Relaxed structures from a DFT study of these cases:
- MoO2Cl2 adsorbed on a full inhibitor layer of butanethiol (bound by BuSH → C4H9S* + ½ H2; 5.9 per nm²) on bare Mo(110)
- the reaction [C4H9S]* + MoO2Cl2 → Cl* + [C4H9S]MoO2Cl at a full inhibitor layer of butanethiol (bound by BuSH → C4H9S* + ½ H2; 5.9 per nm²) on bare Mo(110)
- the reaction MoO2Cl2 → MoO2Cl2* (between the inhibitors) at a full inhibitor layer of butanethiol (bound by BuSH → C4H9S* + ½ H2; 5.9 per nm²) on bare Mo(110)
- the reaction MoO2Cl2 → MoO2Cl* + Cl* at a full inhibitor layer of butanethiol (bound by BuSH → C4H9S* + ½ H2; 5.9 per nm²) on bare Mo(110)
- MoO2Cl2 adsorbed on a full inhibitor layer of butanethiol (bound by BuSH → C4H9S* + ½ H2; 5.9 per nm²), less one molecule per cell, on bare Mo(110)
- the reaction MoO2Cl2 → MoOCl2* + O* at a full inhibitor layer of butanethiol (bound by BuSH → C4H9S* + ½ H2; 5.9 per nm²), less one molecule per cell, on bare Mo(110)
- the reaction MoO2Cl2 → MoO2Cl2* (between the inhibitors) at a full inhibitor layer of butanethiol (bound by BuSH → C4H9S* + ½ H2; 5.9 per nm²), less one molecule per cell, on bare Mo(110)
- the reaction [C4H9S]* + MoO2Cl2 → Cl* + [C4H9S]MoO2Cl* at a full inhibitor layer of butanethiol (bound by BuSH → C4H9S* + ½ H2; 5.9 per nm²), less one molecule per cell, on bare Mo(110)

They can include metastable forms and reference structures, such as a clean host or a free molecule. Learned potentials proposed many of the starting structures, and made any amorphous part.

A slab (C32H72Mo88S8), relaxed in r2SCAN+rVV10 with the first 44 atoms held:
200
Lattice="12.9631 0 0 -6.1003 11.8623 0 0 0 27.5" pbc="T T F"
Mo 6.482 0 6
Mo 9.15 0.539 6
Mo 11.819 1.078 6
Mo 1.525 1.618 6
Mo 4.194 2.157 6
Mo 6.863 2.696 6
Mo 9.532 3.235 6
Mo -0.762 3.774 6
Mo 1.906 4.314 6
Mo 4.575 4.853 6
Mo 7.244 5.392 6
Mo -3.05 5.931 6
Mo -0.381 6.47 6
Mo 2.288 7.01 6
Mo 4.957 7.549 6
Mo 7.625 8.088 6
Mo -2.669 8.627 6
Mo 0 9.166 6
Mo 2.669 9.706 6
Mo 5.338 10.245 6
Mo -4.957 10.784 6
Mo -2.288 11.323 6
Mo 0 0 8.223
Mo 2.669 0.539 8.223
Mo 5.338 1.078 8.223
Mo 8.007 1.618 8.223
Mo 10.676 2.157 8.223
Mo 0.381 2.696 8.223
Mo 3.05 3.235 8.223
Mo 5.719 3.774 8.223
Mo 8.388 4.314 8.223
Mo -1.906 4.853 8.223
Mo 0.763 5.392 8.223
Mo 3.431 5.931 8.223
Mo 6.1 6.47 8.223
Mo 8.769 7.01 8.223
Mo -1.525 7.549 8.223
Mo 1.144 8.088 8.223
Mo 3.813 8.627 8.223
Mo 6.482 9.166 8.223
Mo -3.813 9.706 8.223
Mo -1.144 10.245 8.223
Mo 1.525 10.784 8.223
Mo 4.194 11.323 8.223
Mo 9.169 0.543 10.443
Mo 1.543 1.61 10.446
Mo 6.85 2.706 10.442
Mo 1.892 4.324 10.446
Mo 7.262 5.399 10.449
Mo 9.894 5.948 10.43
Mo -2.641 8.619 10.435
Mo 2.656 9.712 10.443
Mo 5.352 10.221 10.421
Mo -2.294 11.324 10.423
Mo 6.495 0.016 10.492
Mo 11.813 1.087 10.452
Mo 4.179 2.147 10.477
Mo 9.525 3.213 10.506
Mo -0.777 3.768 10.455
Mo 4.568 4.862 10.452
Mo -0.369 6.472 10.464
Mo 2.306 7.002 10.451
Mo 4.964 7.55 10.461
Mo 7.629 8.107 10.452
Mo 0.005 9.165 10.453
Mo -4.948 10.786 10.456
Mo 0.006 0.005 12.58
Mo 5.318 1.008 12.621
Mo 0.392 2.694 12.573
Mo 3.061 3.236 12.642
Mo 5.741 3.799 12.583
Mo -1.884 4.905 12.565
Mo 0.8 5.413 12.629
Mo 3.404 5.902 12.607
Mo 6.091 6.499 12.608
Mo -1.532 7.522 12.63
Mo 1.147 8.075 12.632
Mo 3.81 8.654 12.636
Mo 6.488 9.175 12.633
Mo -3.794 9.717 12.589
Mo -1.148 10.26 12.631
Mo 1.534 10.766 12.603
Mo 4.189 11.297 12.558
Mo 2.65 0.56 12.722
Mo 8.371 4.37 12.667
Mo 8.791 7.007 12.65
Mo 8.001 1.651 12.76
Mo 10.72 2.186 12.763
S 9.537 0.729 14.383
S 6.376 2.3 14.414
S -0.97 3.632 14.389
S 4.581 7.195 14.438
S -0.341 8.811 14.408
S -5.222 10.4 14.404
S 3.112 1.956 14.719
S 8.889 5.708 14.73
H 2.851 5.867 15.508
H 6.969 6.836 15.681
H 1.376 3.229 15.807
H 6.806 5.083 15.809
C 7.497 5.919 15.943
C 3.763 6.339 15.888
H 4.517 10.432 15.918
H 1.088 1.487 15.99
C 1.849 2.272 16.034
H 10.328 3.288 16.045
H 8.228 8.722 16.006
H 6.718 0.629 16.065
C 6.214 1.596 16.112
C -1.554 3.413 16.141
C 7.668 9.655 16.107
C 9.516 0.368 16.197
H 5.143 1.427 16.242
H 4.464 5.557 16.192
H -1.846 8.24 16.186
C -0.764 8.406 16.168
H 6.62 9.421 16.313
H 5.521 11.819 16.295
H -0.255 7.463 16.382
H 2.464 11.73 16.39
H -1.102 2.483 16.498
H -1.746 5.477 16.639
H 2.819 8.118 16.62
C 4.577 11.324 16.553
H 9.533 1.323 16.723
H -0.846 10.444 16.841
H -3.69 10.884 16.811
H 7.805 2.796 16.935
C -1.226 4.594 17.027
H -0.151 4.812 16.983
C 3.467 7.318 17.002
H 0.74 9.697 16.991
C -0.336 9.511 17.114
C 6.778 2.501 17.185
H 6.194 3.428 17.221
C -4.684 10.566 17.151
H -5.284 11.478 17.249
H 3.41 3.031 17.285
H 4.399 7.8 17.323
C 2.581 2.315 17.366
C 8.051 5.989 17.354
H 8.867 6.725 17.385
H 3.041 1.339 17.565
H 8.504 5.029 17.624
H 1.813 6.273 17.895
C 4.567 10.928 18.029
H 6.548 7.328 18.1
C 2.805 6.634 18.196
H 5.316 10.144 18.184
H 1.237 3.682 18.336
H 3.601 10.47 18.273
H 6.181 5.637 18.366
C 6.997 6.37 18.388
H -3.948 8.983 18.397
H 7.328 0.893 18.499
C 6.743 1.819 18.548
C 1.701 2.712 18.544
H 10.254 4.066 18.488
C -1.645 4.328 18.47
H 3.383 5.742 18.467
C -4.568 9.88 18.508
H 0.878 1.994 18.644
C -0.629 9.153 18.568
H 11.907 0.696 18.733
H -1.705 8.983 18.686
H 5.712 1.516 18.763
H -1.111 3.449 18.849
H -0.147 8.199 18.805
H 7.409 9.525 18.826
H 10.18 0.999 18.915
C 10.95 0.225 18.976
H -1.95 6.396 19.031
H 2.142 8.465 19.144
H -3.004 11.171 19.268
C -1.397 5.521 19.38
H -0.335 5.785 19.394
C 2.687 7.555 19.402
H -0.671 11.171 19.362
H 8.292 3.019 19.477
H 0.905 10.397 19.469
C -0.171 10.22 19.552
C -3.983 10.794 19.574
C 7.262 2.704 19.67
H -4.631 11.658 19.744
C 2.485 2.791 19.847
H 3.285 3.532 19.771
H 6.654 3.607 19.766
C 7.57 6.473 19.796
H 8.34 7.246 19.846
H 3.676 7.854 19.758
H 4.897 11.753 20.014
H 2.948 1.831 20.087
H 8.033 5.531 20.101
H 2.162 7.075 20.231
H -1.705 5.318 20.408
H 6.8 6.72 20.53
H -3.858 10.276 20.528
H 7.247 2.186 20.63
H -0.382 9.929 20.583
H 1.847 3.075 20.687

A slab (C32Cl2H72Mo89O2S8), relaxed in r2SCAN+rVV10 with the first 44 atoms held:
205
Lattice="12.9631 0 0 -6.1003 11.8623 0 0 0 30" pbc="T T F"
Mo 6.482 0 6
Mo 9.15 0.539 6
Mo 11.819 1.078 6
Mo 1.525 1.618 6
Mo 4.194 2.157 6
Mo 6.863 2.696 6
Mo 9.532 3.235 6
Mo -0.762 3.774 6
Mo 1.906 4.314 6
Mo 4.575 4.853 6
Mo 7.244 5.392 6
Mo -3.05 5.931 6
Mo -0.381 6.47 6
Mo 2.288 7.01 6
Mo 4.957 7.549 6
Mo 7.625 8.088 6
Mo -2.669 8.627 6
Mo 0 9.166 6
Mo 2.669 9.706 6
Mo 5.338 10.245 6
Mo -4.957 10.784 6
Mo -2.288 11.323 6
Mo 0 0 8.223
Mo 2.669 0.539 8.223
Mo 5.338 1.078 8.223
Mo 8.007 1.618 8.223
Mo 10.676 2.157 8.223
Mo 0.381 2.696 8.223
Mo 3.05 3.235 8.223
Mo 5.719 3.774 8.223
Mo 8.388 4.314 8.223
Mo -1.906 4.853 8.223
Mo 0.763 5.392 8.223
Mo 3.431 5.931 8.223
Mo 6.1 6.47 8.223
Mo 8.769 7.01 8.223
Mo -1.525 7.549 8.223
Mo 1.144 8.088 8.223
Mo 3.813 8.627 8.223
Mo 6.482 9.166 8.223
Mo -3.813 9.706 8.223
Mo -1.144 10.245 8.223
Mo 1.525 10.784 8.223
Mo 4.194 11.323 8.223
Mo 9.159 0.536 10.398
Mo 11.807 1.095 10.418
Mo 1.528 1.615 10.45
Mo 6.85 2.726 10.419
Mo 1.906 4.327 10.439
Mo 4.553 4.877 10.406
Mo 7.637 8.089 10.437
Mo -2.656 8.625 10.417
Mo -0.017 9.199 10.436
Mo 2.675 9.728 10.426
Mo 5.378 10.2 10.407
Mo 6.478 0.035 10.486
Mo 4.172 2.15 10.477
Mo 9.506 3.214 10.519
Mo -0.786 3.773 10.513
Mo 7.274 5.391 10.45
Mo 9.91 5.929 10.493
Mo -0.371 6.492 10.48
Mo 2.297 7.007 10.499
Mo 4.962 7.54 10.47
Mo -4.937 10.782 10.452
Mo -2.296 11.338 10.451
Mo 5.695 3.81 12.514
Mo 4.29 11.271 12.478
Mo 5.285 1.048 12.632
Mo 0.369 2.66 12.599
Mo 3.088 3.202 12.604
Mo 6.111 6.5 12.565
Mo 1.186 8.24 12.568
Mo -3.782 9.673 12.553
Mo -1.079 10.284 12.61
Mo -6.083 11.853 12.558
Mo 2.64 0.539 12.743
Mo 7.885 1.677 12.672
Mo 10.617 2.053 12.719
Mo -1.893 4.738 12.728
Mo 0.814 5.379 12.684
Mo 8.805 6.993 12.656
Mo -1.522 7.514 12.708
Mo 3.915 8.652 12.688
Mo 6.53 9.169 12.66
Mo 1.602 10.877 12.684
Mo 8.358 4.389 12.82
Mo 3.395 5.929 12.758
O -0.88 5.956 14.022
S 9.28 0.5 14.248
O 1.98 5.677 14.333
S 6.896 3.027 14.404
S -5.142 10.543 14.372
S -1.154 3.132 14.457
S 4.8 7.162 14.481
Mo 0.56 7.158 14.626
S 3.35 1.954 14.663
S -1.016 9.007 14.667
Cl 2.172 9.24 14.697
S 9.057 5.843 14.775
H 1.824 3.538 15.615
H 7.295 7.155 15.788
H 1.323 1.88 16.016
C 2.17 2.566 15.976
H 3.289 6.076 16.005
H -2.81 9.888 16.002
H 4.194 10.349 16.019
C 9.144 0.289 16.068
C 7.837 6.264 16.11
C 4.288 6.491 16.146
H 5.734 1.938 16.172
C 6.301 2.871 16.158
H 10.155 3.091 16.154
C 11.246 3.09 16.214
H 5.573 3.683 16.196
H 7.12 5.447 16.197
C -1.837 9.459 16.243
H 6.47 9.792 16.214
C 7.521 10.087 16.157
H 2.055 11.715 16.239
H 4.995 5.677 16.319
H 8.143 9.205 16.323
H -0.906 11.384 16.399
H 5.115 11.78 16.438
H 9.175 1.293 16.48
H 11.588 2.133 16.62
H -1.643 5.188 16.631
C 4.156 11.275 16.599
H -1.95 8.534 16.812
H -0.127 4.367 16.905
H -4.102 11.591 16.907
H 0.306 0.179 16.98
C -1.208 4.264 17.023
H 0.095 10.037 16.954
C -0.924 10.441 16.962
H 8.118 3.636 17.066
Cl 0.855 7.214 17.079
H 3.566 8.271 17.09
C -5.105 11.202 17.126
H 3.773 3.327 17.171
H -3.535 7.198 17.193
C 2.888 2.699 17.306
C 7.282 2.971 17.311
C 4.324 7.504 17.268
H 5.301 8.001 17.304
C 8.61 6.498 17.399
H 7.703 1.99 17.534
H 3.254 1.719 17.641
H 9.097 5.567 17.711
H 1.714 4.332 18.044
C 3.958 10.958 18.079
H 7.295 7.981 18.224
H 2.981 10.479 18.209
H 6.183 4.495 18.335
C 2.013 3.334 18.381
H 4.696 10.208 18.374
C -1.342 10.692 18.404
H -2.361 11.092 18.43
H 1.09 2.755 18.488
C -1.562 4.091 18.497
H 3.051 6.349 18.54
C 7.768 7.048 18.545
H 5.752 0.743 18.561
C 6.556 3.489 18.551
H 10.32 3.925 18.589
C 4.04 6.811 18.6
C -5.166 10.725 18.576
H 5.667 2.877 18.732
H 4.76 5.998 18.739
H -4.422 9.934 18.715
H 9.407 1.056 18.787
H 6.948 6.361 18.774
H 6.823 10.262 18.766
H 11.147 0.798 18.859
H -1.094 3.174 18.877
H -1.366 9.737 18.941
C 10.178 0.309 18.992
H -1.587 6.201 18.987
H 0.621 11.246 19.134
C -0.392 11.656 19.101
H -0.059 5.416 19.32
H 2.143 0.455 19.415
C -1.14 5.275 19.355
H 0.411 0.752 19.507
H 3.611 4.065 19.646
H 8.327 4.11 19.639
H -3.533 7.968 19.594
C -4.924 11.839 19.583
C 2.719 3.441 19.726
H 3.333 8.525 19.718
C 7.429 3.507 19.796
C 8.592 7.297 19.801
C 4.097 7.749 19.796
H 5.072 8.242 19.869
H 10.089 0.025 20.042
H 5.398 0.007 20.127
H 3.033 2.459 20.091
H 7.748 2.497 20.064
H 9.013 6.367 20.188
H -1.44 5.138 20.396
H 2.069 3.886 20.482
H 6.892 3.926 20.65
H 7.989 7.748 20.592
H -4.935 11.458 20.606
H 3.928 7.207 20.729

A slab (C28ClH63Mo88S7), relaxed in r2SCAN+rVV10 with the first 44 atoms held:
187
Lattice="12.9631 0 0 -6.1003 11.8623 0 0 0 30" pbc="T T F"
Mo 6.482 0 6
Mo 9.15 0.539 6
Mo 11.819 1.078 6
Mo 1.525 1.618 6
Mo 4.194 2.157 6
Mo 6.863 2.696 6
Mo 9.532 3.235 6
Mo -0.762 3.774 6
Mo 1.906 4.314 6
Mo 4.575 4.853 6
Mo 7.244 5.392 6
Mo -3.05 5.931 6
Mo -0.381 6.47 6
Mo 2.288 7.01 6
Mo 4.957 7.549 6
Mo 7.625 8.088 6
Mo -2.669 8.627 6
Mo 0 9.166 6
Mo 2.669 9.706 6
Mo 5.338 10.245 6
Mo -4.957 10.784 6
Mo -2.288 11.323 6
Mo 0 0 8.223
Mo 2.669 0.539 8.223
Mo 5.338 1.078 8.223
Mo 8.007 1.618 8.223
Mo 10.676 2.157 8.223
Mo 0.381 2.696 8.223
Mo 3.05 3.235 8.223
Mo 5.719 3.774 8.223
Mo 8.388 4.314 8.223
Mo -1.906 4.853 8.223
Mo 0.763 5.392 8.223
Mo 3.431 5.931 8.223
Mo 6.1 6.47 8.223
Mo 8.769 7.01 8.223
Mo -1.525 7.549 8.223
Mo 1.144 8.088 8.223
Mo 3.813 8.627 8.223
Mo 6.482 9.166 8.223
Mo -3.813 9.706 8.223
Mo -1.144 10.245 8.223
Mo 1.525 10.784 8.223
Mo 4.194 11.323 8.223
Mo 11.815 1.085 10.45
Mo 1.56 1.603 10.442
Mo 6.857 2.701 10.429
Mo -0.776 3.767 10.447
Mo 1.888 4.33 10.439
Mo 4.541 4.883 10.412
Mo 9.868 5.932 10.422
Mo -2.639 8.61 10.415
Mo 5.355 10.222 10.422
Mo 6.494 0.015 10.509
Mo 9.177 0.54 10.451
Mo 4.188 2.143 10.477
Mo 9.514 3.211 10.53
Mo 7.26 5.394 10.452
Mo -0.376 6.463 10.456
Mo 2.277 7.001 10.476
Mo 4.961 7.558 10.464
Mo 7.619 8.107 10.452
Mo 0.007 9.17 10.466
Mo 2.66 9.713 10.453
Mo -4.943 10.784 10.45
Mo -2.28 11.315 10.46
Mo 0.429 2.67 12.543
Mo 5.691 3.844 12.509
Mo -1.925 4.882 12.534
Mo 0.03 0.007 12.561
Mo 5.368 1.068 12.636
Mo 3.098 3.238 12.632
Mo 3.381 5.901 12.617
Mo 6.074 6.512 12.597
Mo 8.781 6.984 12.636
Mo -1.553 7.513 12.561
Mo 1.069 8.045 12.638
Mo 3.836 8.663 12.617
Mo -3.736 9.69 12.586
Mo -1.135 10.214 12.636
Mo 1.546 10.761 12.633
Mo 4.191 11.283 12.572
Mo 2.667 0.541 12.743
Mo 0.749 5.408 12.685
Mo 6.518 9.183 12.651
Mo 8.1 1.548 12.766
Mo 10.784 2.199 12.785
Mo 8.308 4.328 12.766
S 6.638 2.672 14.323
S -0.76 3.845 14.333
S 9.72 0.763 14.431
S 4.544 7.173 14.422
S -5.103 10.47 14.372
Cl 0.491 9.655 14.629
S 3.286 1.936 14.687
S 8.944 5.767 14.746
H 1.596 3.33 15.65
H -1.183 6.309 15.647
H 7.074 7.034 15.609
H 2.943 5.932 15.735
H 6.841 5.311 15.882
C 7.569 6.122 15.948
H -4.38 8.856 15.938
H 4.85 10.487 15.904
H 1.253 1.629 16.011
C 2.037 2.391 15.987
C 3.842 6.489 16.012
C 6.256 2.663 16.133
C -1.037 4.245 16.135
C -4.935 9.784 16.094
C 9.944 0.471 16.243
H 0.42 5.827 16.162
H 5.932 11.846 16.155
H 5.618 1.793 16.293
H 5.642 3.557 16.262
H 10.854 4.09 16.287
C -0.648 5.688 16.377
H 4.595 5.788 16.384
H 7.018 9.547 16.437
C 4.999 11.391 16.507
H 9.004 0.024 16.578
H 2.833 8.295 16.576
H -3.241 10.996 16.58
H 10.073 1.449 16.708
H 8.207 3.395 16.676
H -0.464 3.526 16.724
H 7.947 1.684 16.959
C 7.472 2.661 17.025
C 3.552 7.589 17.01
C -4.206 10.726 17.026
H -4.773 11.658 17.13
H 3.583 3.26 17.179
H -1.485 8.201 17.178
H 4.47 8.158 17.203
C 2.745 2.566 17.318
H 8.943 7.003 17.342
C 8.114 6.285 17.354
H 3.186 1.614 17.636
H 0.208 8.001 17.596
H 8.543 5.338 17.703
C -0.972 6.187 17.781
C -0.805 7.7 17.873
H -2.002 5.914 18.032
H 6.714 7.761 18.046
C 5.096 11.037 17.992
H 1.422 4.072 18.084
H 2.062 6.515 18.129
H 5.767 10.179 18.11
H 6.169 6.114 18.273
C 7.052 6.761 18.342
C 3.013 7.025 18.322
H -3.435 9.171 18.294
H 4.115 10.698 18.343
C 1.845 3.117 18.417
C -3.99 10.108 18.405
H -0.266 0.629 18.547
C 7.103 2.934 18.481
H -0.332 5.688 18.518
H 0.993 2.445 18.576
H 6.684 3.943 18.566
H 3.701 6.256 18.691
H 11.048 1.193 18.808
H 6.306 2.247 18.788
H -4.96 9.841 18.84
C 11.699 0.317 18.865
H -1.007 8.073 18.88
H -2.264 11.303 18.942
H 2.159 8.886 19.041
H 9.117 3.446 19.109
C -3.244 11.04 19.349
H 8.683 1.758 19.381
C 8.301 2.782 19.408
C 2.824 8.092 19.391
H 2.3 0.106 19.499
H 3.443 3.996 19.585
C 2.596 3.319 19.727
H 3.781 8.552 19.651
C 7.562 6.787 19.776
H 11.761 0.021 19.914
H 8.446 7.424 19.863
H 2.993 2.373 20.102
H 7.846 5.784 20.105
H 2.393 7.674 20.303
H -3.089 10.582 20.328
H 8.045 3.014 20.443
H 1.955 3.745 20.501
H 6.807 7.165 20.468
